First-principles data

ordered Cs$_{0.5}$K$_{1.5}$S (space group Ibam)
functional: GGA-PBEsol
formation energy: -1.07 eV atom⁻¹

Na$_{2}$ScTiO$_{4}$ (space group P2/m)
functional: LAK
remark: doubtful: it includes the strain energy of another functional's geometry
formation energy: -2.95 eV atom⁻¹

HfZrO4 (space group P4/nmm)
functional: r²SCAN
formation energy: -3.80 eV atom⁻¹

InAlS2 (space group Ima2)
functional: PET-OMAD-S (machine-learned potential)
remark: doubtful: it includes the strain energy of another functional's geometry
formation energy: -0.77 eV atom⁻¹

Al$_{7}$GaP$_{2}$As$_{6}$ (space group Pmm2)
functional: PET-MAD-S 1.6 (machine-learned potential)
formation energy: -0.62 eV atom⁻¹

HfTiW$_{2}$Si$_{4}$ (space group Pmmm)
functional: r²SCAN+SOC
formation energy: -0.13 eV atom⁻¹

Pb2BeCd3Se6 (space group P3m1)
functional: rSCAN
remark: doubtful: it includes the strain energy of another functional's geometry
formation energy: -0.57 eV atom⁻¹

RuCu$_{5}$Al (space group R3m)
functional: HSE06
formation energy: 0.09 eV atom⁻¹

Li$_{2}$BaAsP (space group I4mm)
functional: GGA-PBEsol
formation energy: -0.86 eV atom⁻¹

Hf$_{4}$Mo (space group R$\bar{3}$m)
functional: PET-OMat-S (machine-learned potential)
formation energy: 0.03 eV atom⁻¹

Y$_{2}$TaN$_{3}$O (space group Immm)
functional: GGA-PBEsol
formation energy: -1.81 eV atom⁻¹

Mg2Zn2S3Te (space group R3m)
functional: r²SCAN
formation energy: -1.08 eV atom⁻¹

Hf3S2Te4 (space group P3m1)
functional: r²SCAN+rVV10
formation energy: -1.26 eV atom⁻¹

InBAs$_{2}$ (space group P3m1)
functional: RPA@r²SCAN
formation energy: 0.17 eV atom⁻¹

C$_{4}$H$_{9}$N$_{7}$ (space group P2$_{1}$/m)
functional: rVV10
formation energy: -0.02 eV atom⁻¹

IrRh$_{4}$ (space group I4/m)
functional: HSE06
formation energy: -0.01 eV atom⁻¹